Simulation summary

Within r2SCAN+rVV10, a free-standing (101) slab of polar orthorhombic (Pca21) ZrO2 with 8 cation layers (polar axis along c, uptake of 1 HCl per face per 37 Å² cell, face polarity as cut) (remark: not checked against measurements; the film left that phase as it relaxed, and what it became depends on the search; the bare film is only metastable) is found to have an energy change from the bare film (per HCl taken up, negative if favorable) of -3.098 eV.

a free-standing (101) film of 8 cation layers cut from polar orthorhombic (Pca21) Hf0.5Zr0.5O2 (polar axis c, Hf and Zr in alternate planes, with 1 × (3 O replaced by 2 N) on each face per 37 Å² cell, faces named by its polarization as cut) was studied in r2SCAN on r2SCAN+rVV10 geometries (remark: not checked against measurements; the film left that phase as it relaxed, and what it became depends on the search; the bare film is only metastable), where its energy change from the bare film (per 3 O replaced by 2 N, taking up NH3 and giving off H2O, negative if favorable) equals 4.037 eV.

a nonpolar o-phase (Pbcn) HfO2 (101) film with 8 layers of metal ions and vacuum on both sides (indexing cell 4.9 Å × 5.7 Å × 5.2 Å, H2O uptake of 3 per 41 Å² per side) was studied in one-shot HSE06 on r2SCAN+rVV10 orbitals and geometries (remark: the same calculation in r2SCAN+rVV10 missed its lab check; the bare film is only metastable), where its energy change from the bare film (per H2O taken up, negative if favorable) equals -1.429 eV.